{"formula": "NiIr2", "sg": "Immm", "xc": "Eliashberg theory (on r²SCAN's linear response, with PBEsol's spin-orbit correction)", "λ × mean-squared phonon energy from r2SCAN (SOC correction included, if any) [meV²]": 146, "logarithmic average phonon frequency ω_log [meV]": 18.3}
{"formula": "Sc2Zr2N3", "sg": "C2/m", "xc": "r2SCAN", "λ × mean-squared phonon energy from r2SCAN (SOC correction included, if any) [meV²]": 495, "logarithmic average phonon frequency ω_log [meV]": 31.8}
{"formula": "Sr2N", "sg": "R-3m", "xc": "r2SCAN", "λ × mean-squared phonon energy from r2SCAN (SOC correction included, if any) [meV²]": 61, "α²F-weighted log-average phonon energy from r2SCAN, including any correction for SOC [meV]": 20.5}
{"formula": "Mg2TaAlB8", "sg": "P6/mmm", "xc": "Eliashberg theory (on r²SCAN's linear response, with PBEsol's spin-orbit correction)", "λ × mean-squared phonon energy from r2SCAN (SOC correction included, if any) [meV²]": 1383, "logarithmic average phonon frequency ω_log [meV]": 39.6}
{"formula": "Ti4Co7Si6", "sg": "Im-3m", "xc": "r2SCAN", "λ × mean-squared phonon energy from r2SCAN (SOC correction included, if any) [meV²]": 288, "logarithmic average phonon frequency ω_log [meV]": 25.9}
{"formula": "Zr2InC MAX phase", "sg": "P63/mmc", "xc": "r2SCAN", "λ × mean-squared phonon energy from r2SCAN (SOC correction included, if any) [meV²]": 181, "logarithmic average phonon frequency ω_log [meV]": 21.6}
{"formula": "Zr2Si", "sg": "I4/mcm", "xc": "r2SCAN", "λ × mean-squared phonon energy from r2SCAN (SOC correction included, if any) [meV²]": 133, "α²F-weighted log-average phonon energy from r2SCAN, including any correction for SOC [meV]": 21.5}
{"formula": "pyrite-type AuSb2", "xc": "Eliashberg theory (on r²SCAN's linear response, with PBEsol's spin-orbit correction)", "λ × mean-squared phonon energy from r2SCAN (SOC correction included, if any) [meV²]": 48, "α²F-weighted log-average phonon energy from r2SCAN, including any correction for SOC [meV]": 8.5}
{"formula": "La2Zn15Al2", "sg": "R-3m", "xc": "r2SCAN", "λ × mean-squared phonon energy from r2SCAN (SOC correction included, if any) [meV²]": 79, "α²F-weighted log-average phonon energy from r2SCAN, including any correction for SOC [meV]": 15.0}
{"formula": "Sc4GeS3", "sg": "I4/mmm", "xc": "r2SCAN", "λ × mean-squared phonon energy from r2SCAN (SOC correction included, if any) [meV²]": 216, "α²F-weighted log-average phonon energy from r2SCAN, including any correction for SOC [meV]": 23.2}
{"formula": "SrPd4Al8", "sg": "I4/mmm", "xc": "r2SCAN", "λ × mean-squared phonon energy from r2SCAN (SOC correction included, if any) [meV²]": 149, "α²F-weighted log-average phonon energy from r2SCAN, including any correction for SOC [meV]": 19.2}
{"formula": "KSrNb2O6", "sg": "P4/mmm", "xc": "r2SCAN", "λ × mean-squared phonon energy from r2SCAN (SOC correction included, if any) [meV²]": 485, "α²F-weighted log-average phonon energy from r2SCAN, including any correction for SOC [meV]": 40.3}
{"formula": "Pt7Cu", "sg": "Fm-3m", "xc": "Eliashberg theory (on r²SCAN's linear response, with PBEsol's spin-orbit correction)", "λ × mean-squared phonon energy from r2SCAN (SOC correction included, if any) [meV²]": 82, "logarithmic average phonon frequency ω_log [meV]": 11.5}
{"formula": "Li4CuGa3", "sg": "P-4m2", "xc": "r2SCAN", "λ × mean-squared phonon energy from r2SCAN (SOC correction included, if any) [meV²]": 228, "α²F-weighted log-average phonon energy from r2SCAN, including any correction for SOC [meV]": 19.1}
{"formula": "ZrCu7Al5", "sg": "Imm2", "xc": "r2SCAN", "λ × mean-squared phonon energy from r2SCAN (SOC correction included, if any) [meV²]": 132, "α²F-weighted log-average phonon energy from r2SCAN, including any correction for SOC [meV]": 19.6}
{"formula": "Li4MgHg3", "sg": "Immm", "xc": "Eliashberg theory (on r²SCAN's linear response, with PBEsol's spin-orbit correction)", "λ × mean-squared phonon energy from r2SCAN (SOC correction included, if any) [meV²]": 152, "α²F-weighted log-average phonon energy from r2SCAN, including any correction for SOC [meV]": 8.0}